Calculated properties

Task: estimate the r2SCAN+rVV10//rev-vdW-DF2 result for solid W(C6H9)(C5H5)(CO)2 (C6H9 has SMILES C1=CCCC[CH-]1) (molecular crystal, space group P21/c, 4 formula units per primitive cell, hypothetical packing copied from the Cr analogue) (remark: the same calculation in rev-vdW-DF2 missed its lab check on differences between like compounds).
Answer: static sublimation energy without vibrational contributions 118.9 kJ/mol and enthalpy of sublimation at 298 K, estimated as the static sublimation energy minus 2RT 113.9 kJ/mol

Q: What does r2SCAN give for interstitial Rh in Rh [Fm-3m] (in an open site, not as a dumbbell, lowest such form found) (remark: not checked against measurements)?
A: The energy of formation is 6.05 eV.

Task: estimate the r2SCAN on r2SCAN+rVV10 geometries result for a free-standing (001) slab of polar orthorhombic (Pca21) Hf0.5Zr0.5O2 with 12 cation layers (polar axis c, Hf and Zr in alternate planes, with 2 H2O taken up on each face and 1 × (H⁺ taken off on the positive face and H⁺ added on the negative face) per 26 Å² cell) (remark: not checked against measurements).
Answer: surface formation energy (mean of both faces, relative to the crystal and free H2O at 0 K) -0.23 J m⁻², E_form from bulk monoclinic P21/c and free molecular H2O at 0 K 24.3 meV per cation and E_rel of the parent crystal (reference: bulk monoclinic P21/c) 55.3 meV per cation

Q: What does ωB97M-V//r2SCAN+rVV10 give for the etch step (*Ge)2(*SiH)SiH + HCl(g) → (*Ge)2SiHCl + *SiH2 (HCl breaking the Si-Si dimer bond; Ge in place of two of the site's Si neighbours) on Si(100)-(2×1), with one H on each dimer atom (1.18 nm² cell) (remark: not checked against measurements)?
A: The energy of adsorption before the reaction step (negative if bound) is -0.16 eV and the energy of the product relative to the separated reactants is -1.05 eV.

Q: What does HSE06 give for Vac_O in rutile tin dioxide (charge +1, spin 1/2, about C2v symmetry, nucleus: O with 3 Sn at 2.05 to 2.12 Å, 2.05 Å from the atom with the most spin)?
A: The ¹⁷O principal hyperfine coupling constant (smallest in magnitude) is -104 MHz, the oxygen-17 hyperfine interaction tensor eigenvalue with the middle absolute value is -106 MHz, the ¹⁷O principal hyperfine coupling constant (largest in magnitude) is -137 MHz and the core contribution to the ¹⁷O Fermi contact term is 6.18 MHz.

Task: estimate the r2SCAN result for interstitial F in amorphous InGaZnO4 of low density (4.75 g/cm³) (charge -1, as a fluoride ion, with F bonded to Zn at 1.96 Å, Zn at 2.15 Å, Zn at 2.27 Å) (remark: a learned potential made the glass).
Answer: highest harmonic vibrational frequency of the defect atoms (host fixed) 360 cm^-1 and q_Bader of that F -0.79 e

Q: What does r2SCAN on r2SCAN+rVV10 geometries give for a C atom (in CH3; bonded to 3 H, and to Si of the surface) of reacted CH2 (turned into CH3 (with H from the slab, on Si)) on Si0.5Ge0.5(100)-(2×1), with one H on each dimer atom (coverage 0.82 per nm²) (remark: one random arrangement of the alloy; other products may be lower)?
A: The Bader charge on C in the ground state is -0.70 e, the Bader charge of C with the core hole (hole charge included) is -1.41 e and the Bader electron gain ΔN of the adsorbate in response to core ionization (overestimates the transferred charge) is 0.29.

Q: What does RPBE ΔSCF on r2SCAN+rVV10 geometries give for a C atom (in C4HF6; bonded to F and 2 C) of reacted hexafluorobutadiene (turned into C4HF6 (with H from the slab, on Ru)) on 1 ML H(fcc)/Ru(0001) (coverage 0.99 per nm²) (remark: its lab check passed, but had no case like this; other products may be lower)?
A: The C 1s core-level binding energy relative to EF (calibrated against one experimental peak) is 286.53 eV.